FeTaNbO6 [Cm], spins parallel | HSE | largest spin moment on one atom 3.687 μB